Crystal, Space group, Case, Method, Remark, Defect formation enthalpy ΔHf [eV]
Hf4TaSSe9, "P1, #1", "neutral antisite Ta on the Hf sublattice (site 3 of 4), 30-atom simulation cell, with respect to the elemental phases", mBEEF, doubtful: it includes the strain energy of another functional's geometry, 2.00